Calculated properties

When the (001) orthorhombic titanium cobalt phosphide TiCoP surface in Pnma (film thickness 6.8 Å) is calculated with r2SCAN meta-GGA, the mean NN distance is 2.309 Å, the distance between the top and bottom atomic planes of the slab is 5.598 Å and the separation of the closest pair of atoms is 2.173 Å.
We ran r2SCAN meta-GGA on a (100)-oriented surface of tetragonal Zr2ZnAl intermetallic in I4/mmm (film thickness 6.4 Å) and found that its mean NN distance is 2.907 Å, its distance between the top and bottom atomic planes of the slab is 4.377 Å and its separation of the closest pair of atoms is 2.855 Å.
We ran r2SCAN meta-GGA on a (100)-oriented surface of monoclinic Nb4Pt intermetallic in C2/m (film thickness 6.6 Å) and found that its mean NN distance is 2.710 Å, its distance between the top and bottom atomic planes of the slab is 5.297 Å and its separation of the closest pair of atoms is 2.666 Å.
When a (100)-oriented surface of tetragonal SrLa4Pt4 intermetallic in I4/m (film thickness 19.1 Å) is calculated with r2SCAN meta-GGA, the mean NN distance is 2.908 Å, the distance between the top and bottom atomic planes of the slab is 18.04 Å and the separation of the closest pair of atoms is 2.816 Å.
When the (100) monoclinic cadmium tin zinc telluride CdSnZn2Te4 surface in C2/m (film thickness 6.8 Å) is calculated with r2SCAN meta-GGA, the mean NN distance is 2.677 Å, the distance between the top and bottom atomic planes of the slab is 4.574 Å and the separation of the closest pair of atoms is 2.543 Å.
When the (100) tetragonal Y5SiSe4 surface in I4/m (film thickness 9.0 Å) is calculated with r2SCAN meta-GGA, the mean NN distance is 2.779 Å, the distance between the top and bottom atomic planes of the slab is 8.463 Å and the separation of the closest pair of atoms is 2.711 Å.
When the (11-20) surface of CsYSnCl6 in P312 (10.8 Å film) is calculated with DFT (PBEsol), the mean NN distance is 2.660 Å, the distance between the top and bottom atomic planes of the slab is 10.30 Å and the separation of the closest pair of atoms is 2.483 Å.
When a two-dimensional crystal of orthorhombic CaO4Cl2 in Ccce (layer number N = 1) is calculated with HSE06+D3, the mean NN distance is 1.681 Å, the z_max − z_min of the atomic positions is 4.267 Å and the lattice parameter along the a axis is 5.697 Å.
We ran HSE06 hybrid DFT on the (100) orthorhombic Rb2MgClBr3 surface in Immm (film thickness 5.0 Å) and found that its mean NN distance is 2.791 Å, its distance between the top and bottom atomic planes of the slab is 3.412 Å and its separation of the closest pair of atoms is 2.374 Å.
When a (110)-oriented surface of tetragonal FeRhPd intermetallic in P4/nmm (film thickness 3.8 Å) is calculated with DFT (PBEsol), the mean NN distance is 2.498 Å, the distance between the top and bottom atomic planes of the slab is 1.910 Å and the separation of the closest pair of atoms is 2.472 Å.
When a (110)-oriented surface of tetragonal Pd5Ni intermetallic in P4/mmm (film thickness 3.8 Å) is calculated with r2SCAN meta-GGA, the mean NN distance is 2.594 Å, the distance between the top and bottom atomic planes of the slab is 1.946 Å and the separation of the closest pair of atoms is 2.492 Å.
When a (110)-oriented surface of tetragonal NiFe intermetallic in I41/amd (film thickness 9.9 Å) is calculated with r2SCAN meta-GGA, the mean NN distance is 2.408 Å, the distance between the top and bottom atomic planes of the slab is 8.541 Å and the separation of the closest pair of atoms is 2.326 Å.
When the (11-20) rhombohedral rubidium thallium iodide RbTlI2 surface in R3m (film thickness 9.8 Å) is calculated with HSE06 hybrid DFT, the mean NN distance is 3.406 Å, the distance between the top and bottom atomic planes of the slab is 7.487 Å and the separation of the closest pair of atoms is 3.326 Å.
When the (001) tetragonal silver tin antimonide AgSn4Sb5 surface in I4/mmm (film thickness 15.0 Å) is calculated with r2SCAN meta-GGA, the mean NN distance is 2.962 Å, the distance between the top and bottom atomic planes of the slab is 12.24 Å and the separation of the closest pair of atoms is 2.842 Å.
We ran DFT (PBEsol) on the (100) monoclinic CsTaSBr4 surface in C2 (film thickness 5.6 Å) and found that its mean NN distance is 2.591 Å, its distance between the top and bottom atomic planes of the slab is 3.531 Å and its separation of the closest pair of atoms is 2.174 Å.
When the (311) surface of L12 Ni3Fe in Pm-3m (5.3 Å film) is calculated with DFT (PBEsol), the mean NN distance is 2.385 Å, the distance between the top and bottom atomic planes of the slab is 4.030 Å and the separation of the closest pair of atoms is 2.368 Å.
When the (10-10) surface of Ca3Bi2Sb in P63/mcm (21.5 Å film) is calculated with r2SCAN meta-GGA, the mean NN distance is 3.223 Å, the distance between the top and bottom atomic planes of the slab is 20.20 Å and the separation of the closest pair of atoms is 3.080 Å.
We ran DFT (PBEsol) on a slab cut parallel to the (001) plane of Cr2Rh5 intermetallic (~10 Å thick ({11-23} of the parent hexagonal lattice), outermost Rh replaced by Ni) and found that its mean NN distance is 2.464 Å, its z_max − z_min of the atomic positions is 8.990 Å and its substituent–host nearest-neighbor distance in the film is 2.334 Å.
We ran r2SCAN meta-GGA on a (110)-oriented surface of cubic Ca2AuBi intermetallic in Fm-3m (film thickness 10.6 Å) and found that its mean NN distance is 3.137 Å, its distance between the top and bottom atomic planes of the slab is 8.412 Å and its separation of the closest pair of atoms is 3.035 Å.
We ran r2SCAN meta-GGA on the (001) orthorhombic titanium zinc oxide Ti2ZnO surface in Cmcm (film thickness 10.3 Å) and found that its mean NN distance is 2.169 Å, its distance between the top and bottom atomic planes of the slab is 8.773 Å and its separation of the closest pair of atoms is 1.986 Å.
We ran r2SCAN meta-GGA on triclinic strontium molybdenum tungsten sulfide SrMo4W2S8 in P-1 (remark: doubtful: the cells may differ in a second way, such as a distortion that only some of them made, so their differences needn't come from the stated change) and found that its mean NN distance is 2.443 Å, its lattice parameter along the a axis is 6.592 Å, its cell parameter along the b axis is 6.603 Å, its unit cell dimension c is 6.688 Å, its average distance from Mo to its 9 nearest neighbors is 2.580 Å and its average distance from W to its 9 nearest neighbors is 2.561 Å.
We ran DFT (PBEsol) on the (110) surface of Ti2VSn in P4/mmm (7.0 Å film) and found that its mean NN distance is 2.669 Å, its distance between the top and bottom atomic planes of the slab is 5.388 Å and its separation of the closest pair of atoms is 2.559 Å.
We ran r2SCAN meta-GGA on the (101) tetragonal yttrium nickel aluminum silicide Y2NiAl4Si2 surface in I4/mmm (film thickness 8.0 Å) and found that its mean NN distance is 2.572 Å, its distance between the top and bottom atomic planes of the slab is 7.211 Å and its separation of the closest pair of atoms is 2.382 Å.
When a (11-20)-oriented surface of rhombohedral BaPdInGa intermetallic in R3m (film thickness 4.5 Å) is calculated with r2SCAN meta-GGA, the mean NN distance is 2.822 Å, the distance between the top and bottom atomic planes of the slab is 2.702 Å and the separation of the closest pair of atoms is 2.479 Å.